Calculated properties

Task: estimate the r2SCAN meta-GGA result for DyCoGa5 [P4/mmm].
Answer: distance between the nearest cobalt and gallium atoms 2.44 Å and distance between the nearest dysprosium and gallium atoms 2.95 Å

Task: estimate the r2SCAN meta-GGA result for Cu6MnTaSe8 [F-43m].
Answer: total magnetic moment per atom 0.0 Bohr magnetons per atom

Q: What does r2SCAN meta-GGA give for NiPd5As [P4/mmm]?
A: The per-atom electron population of the occupied As(4p) states is 3.4 and the mean energy of the filled arsenic 4p states measured from the Fermi level is -4.97 eV.

Task: estimate the r²SCAN+rVV10 result for C12H11NO7 [P-1].
Answer: mean atoms-in-molecules (AIM) basin volume for C 8.9 Å3, mean atoms-in-molecules (AIM) basin volume for H 6.0 Å3, mean atoms-in-molecules (AIM) basin volume for O 15.8 Å3 and mean atoms-in-molecules (AIM) basin volume for N 7.2 Å3

Task: estimate the r2SCAN meta-GGA result for Ba2Au3In4Bi [P-4m2].
Answer: absolute value of the nuclear quadrupole coupling constant of bismuth 437 MHz and Bi NQR frequency ν_NQR (highest line) 72.8 MHz

Q: What does r2SCAN meta-GGA give for Sr2Zn17 [R-3m]?
A: The bare conduction-electron plasma energy Ep is 4.47 eV, the lowest plasmon excitation energy is 11.66 eV, the plasmonic figure of merit −ε′/ε″ at 633 nm is 0.38, the solar absorptance αs (opaque) is 27 %, the visible light transmission (VLT) through a 10 nm film is 13 % and the hyperbolic window width is 0.00 eV.

Task: estimate the r2SCAN meta-GGA result for TaRhGe [F-43m].
Answer: V/N 17 Å³/atom

Q: What does r2SCAN meta-GGA give for Y2RuF2 [I4/mmm]?
A: The CIELAB lightness L* is 74, the a* is -6, the color parameter b* is 16 and the CIELAB chroma is 17.